Calculated properties

| compound | case | theory | remark | quadrupole coupling C_Q of ²H [MHz] | field-gradient asymmetry η |
|---|---|---|---|---|---|
| low-density amorphous InGaZnO$_4$ (5.53 g/cm³) | H atom (of a hydroxyl; nearest O at 0.968 and 2.38 Å; its O has Ga at 1.95 Å (which has 4 O), Zn at 2.07 Å (5 O), Zn at 2.36 Å (5 O)) at interstitial H (charge +1; as a hydroxyl; nearest metals Ga at 2.3 Å, Zn at 2.6 Å, Zn at 2.9 Å, Zn at 3.6 Å and Zn at 3.6 Å) | r²SCAN | such values missed their lab check, which had only other elements; a learned potential made the glass; includes a lasting rearrangement of the glass | 0.297 | 0.03 |